DFT results

Calculations on Y4PdSn3 (Pmm2) with DFT-r2SCAN yield a DOS(EF) (with SOC) of 0.62 per eV per atom.

With DFT-r2SCAN, we obtain for cubic BiAg₄Mg (F-43m, no. 216) a DOS(EF) (with SOC) of 0.41 per eV per atom.

With r2SCAN+rVV10, we obtain for SiBiP (P3m1) a DOS(EF) (with SOC) of 0.17 per eV per atom.

With r2SCAN+rVV10, we obtain for orthorhombic AlMnSr₂Te₅ (Cmc2₁, no. 36) a DOS(EF) (with SOC) of 0.23 per eV per atom.

With DFT-r2SCAN, we obtain for Au2InAl2 (P63/mmc) a DOS(EF) (with SOC) of 0.34 per eV per atom.

Calculations on tetragonal AuAgLa₄ (P4/mcc, no. 124) with DFT-r2SCAN yield a DOS(EF) (with SOC) of 0.79 per eV per atom.

Calculations on La3InSn2 (Pnma) with DFT-r2SCAN yield a DOS(EF) (with SOC) of 0.52 per eV per atom.

With DFT-r2SCAN, we obtain for tetragonal MoNb₅Ta₂ (I4/mmm, no. 139) a DOS(EF) (with SOC) of 1.23 per eV per atom.

With DFT-r2SCAN, we obtain for tetragonal Sn₄AuRh (P4/mmm, no. 123) a DOS(EF) (with SOC) of 0.35 per eV per atom.

Calculations on hexagonal RhHf₆Sb₂ (P-62m, no. 189) with DFT-r2SCAN yield a DOS(EF) (with SOC) of 0.51 per eV per atom.

Calculations on monoclinic ordered PdSn₀.₅Si₀.₅ (P2₁/m, no. 11) with DFT-r2SCAN yield a DOS(EF) (with SOC) of 0.30 per eV per atom.

Calculations on Sr2Ca3Sn4 (P21/c) with DFT-r2SCAN yield a DOS(EF) (with SOC) of 0.75 per eV per atom.